Computed values

| formula | space group | system | method | remark | formation energy E_f [eV] |
|---|---|---|---|---|---|
| FeCoSi₄ | No. 166 | neutral vacancy on the Co sublattice (V_Co), 24-atom supercell, referenced to the pure elements | r2SCAN | doubtful: it includes the strain energy of another functional's geometry | 2.00 |
| HfTa₂C₃ | No. 71 | neutral vacancy on the Ta sublattice (V_Ta), 30-atom supercell, referenced to the pure elements | PET-MAD-S 1.6 (machine-learned potential) | - | 5.18 |
| InGa3O6 | Cm | neutral O vacancy (site 6 of 6), 30-atom cell, from the pure elements | MS2 | doubtful: it includes the strain energy of another functional's geometry | 4.63 |
| Li3Pb | Fm-3m | neutral Pb vacancy, 32-atom cell, Pb-rich | r2SCAN | - | 1.61 |
| hcp elemental ruthenium | - | neutral lattice vacancy (V_Ru), 36-atom supercell, referenced to the pure elements | AM05 | doubtful: it includes the strain energy of another functional's geometry | 3.26 |
| ScLiSn | No. 216 | neutral vacancy on the Sc sublattice (V_Sc), 24-atom supercell, referenced to the pure elements | PBEsol | doubtful: it includes the strain energy of another functional's geometry | 0.76 |
| 3C-metallic silver | - | neutral Ag self-interstitial (Agᵢ), 27-atom supercell, referenced to the pure elements | SCC-DFTB (tight binding) | - | 2.29 |
| PbSi₅C₆ | No. 156 | neutral Cu interstitial (Cuᵢ), 36-atom supercell, referenced to the pure elements | r2SCAN | doubtful: it includes the strain energy of another functional's geometry | 4.69 |
| ordered Hf₀.₅Ti₀.₅Si₂ | No. 22 | neutral vacancy on the Si sublattice (V_Si) (10-fold site), 36-atom supercell, referenced to the pure elements | PBEsol | - | 2.73 |
| germanium(II) telluride | No. 8 | neutral vacancy on the Te sublattice (V_Te), 32-atom supercell at -1.6% equibiaxial strain parallel to (101̄0), Ge-rich growth conditions | PBEsol | - | 1.95 |
| ordered Sn₀.₁₂₅Si₀.₃₇₅Ge₀.₅ | No. 38 | neutral Si self-interstitial (Siᵢ), 32-atom supercell, referenced to the pure elements | PET-OMAD-S (machine-learned potential) | - | 2.80 |
| Zn₃S₂Se | No. 156 | neutral S-on-Zn antisite defect (S_Zn) (site 5 of 6), 36-atom supercell, referenced to the pure elements | SevenNet-0 (machine-learned potential) | - | 2.98 |
| TaWS₄ | No. 187 | neutral vacancy on the S sublattice (V_S) (next to 3 W), 24-atom supercell, referenced to the pure elements | SCAN | doubtful: it includes the strain energy of another functional's geometry | 3.65 |
| rutile-type zirconium(IV) oxide | - | neutral vacancy on the O sublattice (V_O), 24-site supercell, μ_O at the O-rich limit | MACE-MPA-0 (machine-learned potential) | - | 6.02 |
| beta-zirconium monosilicide | No. 63 | neutral Si self-interstitial (Siᵢ), 24-site supercell, μ_Si at the Si-rich limit | PBEsol | - | 4.06 |
| delta-molybdenum mononitride | No. 186 | neutral O interstitial (Oᵢ), 32-site supercell, μ_N at the N-rich limit | PBE | doubtful: it includes the strain energy of another functional's geometry | 5.40 |